r²SCAN-D4/SMD//B3LYP-D4 with no outer waters and a literature proton hydration energy gives the aqueous equilibrium C2H7NO ⇌ C2H6NO⁻ + H⁺ (ligand, in any protonation state: ethanolamine) (remark: the same calculation in ωB97M-V/SMD missed its lab check; the method's mean absolute error on like measurements is 3.4 log units) a pKa (25 °C) of 24.9. PBE0-D3(BJ)/SMD//B3LYP-D4 with no outer waters and a literature proton hydration energy predicts that the aqueous-phase deprotonation step [AgCl(H₂O)₂] → [AgCl(OH)]⁻ + H₂O + H⁺ (remark: the same calculation in ωB97M-V/SMD missed its lab check; the method's mean absolute error on like measurements is 4.1 log units) has a pKa (25 °C) of 12.1. LC-ωPBE-D3(BJ)/SMD//B3LYP-D4 with no outer waters and a literature proton hydration energy predicts that the ionization of [Pd(NH₂OH)(H₂O)₃]²⁺ in water to H⁺ and the conjugate base [Pd(NH₂OH)(OH)(H₂O)₂]⁺ (ligand, in any protonation state: hydroxylamine) (remark: the same calculation in ωB97M-V/SMD missed its lab check; the method's mean absolute error on like measurements is 4.1 log units) has a pKa (25 °C) of -0.4. DLPNO-CCSD(T)/CBS//B3LYP-D4 plus ωB97M-V/SMD solvation with no outer waters and a literature proton hydration energy gives the aqueous equilibrium [MoO2F3(H2O)]⁻ ⇌ [MoO2F3(OH)]²⁻ + H⁺ (remark: the same calculation in ωB97M-V/SMD missed its lab check; the method's mean absolute error on like measurements is 4.4 log units) a pKa (25 °C) of 12.2.